Simulation summary

Compound, Space group, Case, experimental value, Method, Remark, Result
NbWGe4, C2/m, "(100) surface, 12.5 Å film", -, DFT (r2SCAN), -, density of states within about 0.2 eV of the Fermi level 0.490 states/eV per atom
tetragonal ordered Zr0.6Ti0.4N, "I4/mmm, tetragonal", -, -, r2SCAN+D3(BJ)-ATM, -, density of states within about 0.2 eV of the Fermi level 0.392 states/eV per atom
Sc2Si3, Fdd2, "(100) surface, 4.5 Å film", -, MS1, -, density of states within about 0.2 eV of the Fermi level 0.625 states/eV per atom
cubic SrNiSi, "P213, cubic", "(001) face, 9.4 Å film", -, DFT (LDA), -, density of states within about 0.2 eV of the Fermi level 0.634 states/eV per atom
hexagonal HfNbCSn, "P63mc, hexagonal", -, -, hybrid DFT (HSE06), -, density of states within about 0.2 eV of the Fermi level 0.441 states/eV per atom
WRu3, I4/mmm, "(100) surface, 9.5 Å film", -, DFT (r2SCAN), -, density of states within about 0.2 eV of the Fermi level 0.922 states/eV per atom
hexagonal InGa4Bi, "P6/mmm, hexagonal", -, -, hybrid DFT (HSE06), doubtful, density of states within about 0.2 eV of the Fermi level 0.293 states/eV per atom
Ir5Al6, Immm, "(001) surface, 12.7 Å film", -, DFT (r2SCAN), -, density of states within about 0.2 eV of the Fermi level 0.280 states/eV per atom
1T-palladium diselenide, -, "(11-20) face, 7.5 Å film", -, HISS, -, density of states within about 0.2 eV of the Fermi level 0.311 states/eV per atom
BaSrAg2Zn2, P-3m1, "(11-20) surface, 9.2 Å film", -, hybrid DFT (HSE06), doubtful, density of states within about 0.2 eV of the Fermi level 0.425 states/eV per atom
tetragonal Ni5SiSe2, "I4/mmm, tetragonal", "two-dimensional (2D) nanosheet, 2 layers", -, rVV10, -, density of states within about 0.2 eV of the Fermi level 0.611 states/eV per atom
tetragonal VRuGa, "I4mm, tetragonal", "(100) face, 10.5 Å film", -, r2SCAN+SOC, -, density of states within about 0.2 eV of the Fermi level 0.638 states/eV per atom
rhombohedral LaAg2Zn, "R-3m, rhombohedral", "(11-20) face, 4.6 Å film", -, optPBE-vdW, -, density of states within about 0.2 eV of the Fermi level 1.010 states/eV per atom
PtAg5, P4/mmm, "(110) surface, 6.0 Å film", -, rev-vdW-DF2, doubtful, density of states within about 0.2 eV of the Fermi level 0.428 states/eV per atom
orthorhombic PdNi2B, "Cmcm, orthorhombic", -, -, HSE03, -, density of states within about 0.2 eV of the Fermi level 0.415 states/eV per atom
WFe5Al4, P4/mmm, -, -, DFT (r2SCAN), doubtful: it relaxed to a cell whose proportions differ from the given one's by over 8%, density of states within about 0.2 eV of the Fermi level 0.820 states/eV per atom; spin polarisation near the Fermi level -23.39 %; elastic constant C11 98.31 GPa; elastic constant C12 153.8 GPa; elastic constant C13 66.38 GPa; elastic constant C33 200.1 GPa
FeAuSb4, P2/m, -, -, DFT (r2SCAN), -, density of states within about 0.2 eV of the Fermi level 0.433 states/eV per atom
tetragonal CaRh2GaSi, "P4/nmm, tetragonal", "(100) face, 8.2 Å film", -, DFT (r2SCAN), -, density of states within about 0.2 eV of the Fermi level 0.384 states/eV per atom
CoNi3, P4/mmm, -, "CoNi3 (Fm-3m): ordered moment 1.9 μB (for Co, neutron diffraction)", DFT (r2SCAN), -, density of states within about 0.2 eV of the Fermi level 1.050 states/eV per atom; mean Fermi velocity 3.244 10⁵ m/s; spin polarisation near the Fermi level -73.10 %; largest spin moment on one atom 1.899 μB
Ag4Cu3, C2/m, "(001) surface, 7.5 Å film", -, DFT (r2SCAN), doubtful, density of states within about 0.2 eV of the Fermi level 0.321 states/eV per atom
Fe5Ir, Cmmm, "(100) surface, 8.1 Å film", -, HISS, -, density of states within about 0.2 eV of the Fermi level 0.201 states/eV per atom; spin polarisation near the Fermi level 0.75 %; largest spin moment on one atom 3.290 μB
tetragonal ZrCoGe, "P4/nmm, tetragonal", "(001) face, 6.4 Å film", -, DFT (r2SCAN), -, density of states within about 0.2 eV of the Fermi level 0.262 states/eV per atom; spin polarisation near the Fermi level 18.74 %; largest spin moment on one atom 1.058 μB
rhombohedral Sc4Pd2Ag, "R-3m, rhombohedral", -, -, DFT (r2SCAN), -, density of states within about 0.2 eV of the Fermi level 0.757 states/eV per atom
tetragonal HfNi4P2, "P42/mnm, tetragonal", "(001) face, 5.3 Å film", -, DFT-PBEsol, -, density of states within about 0.2 eV of the Fermi level 0.892 states/eV per atom